compound	symmetry	case	method	remark	surface formation energy [J/m2]
Cd1 Pb2 Sn1 Te4 (11-20)	R3m	11.2-Å-thick slab	HSE	-	0.3
PdNiIn2	Fm-3m	(110) surface, 4.5 Å film	LDA	doubtful: it includes the strain energy of another functional's geometry	1.3
TaV3Ga2C2	P3m1	(11-20) surface, 4.4 Å film	SevenNet-0 (machine-learned potential)	-	2.4
Cs1 F1 S2 Th1 (100)	P2_1/m	7.9-Å-thick slab	SCAN	doubtful: it includes the strain energy of another functional's geometry	0.5